Computed values

ωB97X-D3(BJ) predicts that Nb(N(CH3)2)5(g) + OH(g) → Nb(CH3NCH2)(N(CH3)2)4(g) + H2O(g) has a Hirshfeld charge q(Nb) in the first product of 0.71 e, an O-H bond length in the second product (bond formed by the reaction) of 0.96 angstrom, a Mayer bond index for the O-H bond formed in the second product of 1.00 and a Hirshfeld partial charge q(O) in the second product of -0.33 e.